Calculated properties

When Sc3ZrCu2 (P4/mmm, no. 123) is calculated with r2SCAN meta-GGA, the plasma energy is 3.24 eV, the root-mean-square Fermi velocity is 3.18 ×10⁵ m/s, the ρ_0 × λ is 15.9 ×10⁻¹⁶ Ω m², the minimum plasma energy ħω_p is 2.72 eV, the ħω_p (max) is 3.48 eV and the electrical resistivity times electron mean free path (ρ·λ) for transport along the best axis is 14.1 ×10⁻¹⁶ Ω m².

We ran r2SCAN+rVV10 on BaLaAuTe2S (Cmcm, no. 63) and found that its density ρ is 6.94 g/cm³.